(0001)-oriented rhombohedral Mo3Ta2 surface (R-3m), t_film = 18.5 Å | WC (remark: doubtful: it includes the strain energy of another functional's geometry) | surface energy per unit area: 3.66 J/m^2
(010)-oriented orthorhombic silver gallium sulfide surface, t_film = 11.9 Å | DFT (r2SCAN) | surface energy per unit area: 0.42 J/m^2
(101)-oriented tetragonal Mo4VGeSi2 surface (I4/mcm), t_film = 8.6 Å | DFT (r2SCAN) | surface energy per unit area: 2.21 J/m^2
(100)-oriented tetragonal Rh2EuGe2 surface (I4/mmm), t_film = 6.2 Å | hybrid DFT (HSE06) (remark: doubtful: it includes the strain energy of another functional's geometry) | surface energy per unit area: 1.45 J/m^2
(100)-oriented tetragonal Cu2MnMgS4 surface (I-42m), t_film = 10.6 Å | DFT (r2SCAN) | surface energy per unit area: 0.73 J/m^2
CaHOF (Pmn21), (010) surface, 11.1 Å film | r²SCAN+rVV10 | surface energy per unit area: 0.65 J/m^2
(001)-oriented tetragonal Pt2Fe surface (I4/mmm), t_film = 17.0 Å | hybrid DFT (HSE06) (remark: doubtful: it includes the strain energy of another functional's geometry) | surface energy per unit area: 1.45 J/m^2
(110)-oriented cubic CoCaLiH6 surface (F-43m), t_film = 9.4 Å | LAK (remark: doubtful: it includes the strain energy of another functional's geometry) | surface energy per unit area: 0.62 J/m^2
LiMgN (F-43m), (110) surface, 3.5 Å film | DFT (r2SCAN) | surface energy per unit area: 1.24 J/m^2
BaIrRhSi2 (I-4m2), (100) surface, 8.2 Å film | SevenNet-l3i5 (machine-learned potential) | surface energy per unit area: 0.99 J/m^2
(110)-oriented tetragonal AgZrHfMg surface (P4mm), t_film = 4.5 Å | DFT (PBEsol) | surface energy per unit area: 1.49 J/m^2
(010)-oriented monoclinic Ti2Se3 surface (P21/m), t_film = 8.8 Å | GAM (remark: doubtful: it includes the strain energy of another functional's geometry) | surface energy per unit area: 0.39 J/m^2
(001)-oriented tetragonal NiPt2 surface (I41/amd), t_film = 5.7 Å | SevenNet-l3i5 (machine-learned potential) | surface energy per unit area: 1.87 J/m^2
(10-10)-oriented hexagonal GaZn2Y surface (P63/mmc), t_film = 7.4 Å | hybrid DFT (HSE06) (remark: doubtful: it includes the strain energy of another functional's geometry) | surface energy per unit area: 1.32 J/m^2
(11-20)-oriented rhombohedral InTeS2 surface (R-3m), t_film = 7.5 Å | DFT (PBEsol) | surface energy per unit area: 0.35 J/m^2
(110)-oriented tetragonal Al5Ni4Rh surface (P4/mmm), t_film = 6.1 Å | DFT (r2SCAN) | surface energy per unit area: 1.80 J/m^2
(010)-oriented orthorhombic Ni5Fe surface (Cmmm), t_film = 5.2 Å | hybrid DFT (HSE06) (remark: doubtful: it includes the strain energy of another functional's geometry) | surface energy per unit area: 1.98 J/m^2
(110)-oriented tetragonal Zn3AuPt2 surface (P4/mmm), t_film = 8.0 Å | BEEF-vdW (remark: doubtful: it includes the strain energy of another functional's geometry) | surface energy per unit area: 1.17 J/m^2
(11-20)-oriented rhombohedral RhV2C surface (R3m), t_film = 4.3 Å | MACE-MPA-0 (machine-learned potential) | surface energy per unit area: 2.83 J/m^2
(110)-oriented tetragonal NiPd3PtFe5 surface (P4mm), t_film = 7.5 Å | DFT (PBEsol) | surface energy per unit area: 2.29 J/m^2
(10-11)-oriented rhombohedral NbTa6 surface (R-3), t_film = 8.2 Å | vdW-DF (remark: doubtful: it includes the strain energy of another functional's geometry) | surface energy per unit area: 2.59 J/m^2
Au3ZnSn3 (R-3), (0001) surface, 11.5 Å film | DFT (r2SCAN) | surface energy per unit area: 0.33 J/m^2
(110)-oriented cubic BiAu surface (Fm-3m), t_film = 6.2 Å | r²SCAN+SOC | surface energy per unit area: 0.48 J/m^2
(11-20)-oriented trigonal Al2YbSi2 surface (P-3m1), t_film = 12.4 Å | PET-OMat-S (machine-learned potential) | surface energy per unit area: 0.99 J/m^2
(010)-oriented monoclinic La6NSe3S2 surface (C2/m), t_film = 12.3 Å | DFT (PBEsol) | surface energy per unit area: 0.95 J/m^2
K2NiF6 (Fm-3m), (110) surface, 8.6 Å film | MACE-MPA-0 (machine-learned potential) | surface energy per unit area: 0.32 J/m^2
(001)-oriented orthorhombic Au3Pd4 surface (Immm), t_film = 9.9 Å | PET-MAD-S 1.6 (machine-learned potential) | surface energy per unit area: 1.63 J/m^2
CaPd2NiGa4 (R-3m), (10-10) surface, 6.0 Å film | DFT (r2SCAN) | surface energy per unit area: 1.23 J/m^2
(11-20)-oriented hexagonal Ga2Au2HfLa surface (P-6m2), t_film = 8.9 Å | DFT (r2SCAN) | surface energy per unit area: 1.47 J/m^2
Au2GeBi2 (P-1), (010) surface, 12.0 Å film | hybrid DFT (HSE06) (remark: doubtful: it includes the strain energy of another functional's geometry) | surface energy per unit area: 0.51 J/m^2
(010)-oriented monoclinic ZnAg2CaF8 surface (C2/m), t_film = 10.3 Å | DFT (r2SCAN) | surface energy per unit area: 0.37 J/m^2
(110)-oriented monoclinic SnFe5 surface (C2/m), t_film = 14.2 Å | DFT (PBEsol) | surface energy per unit area: 2.51 J/m^2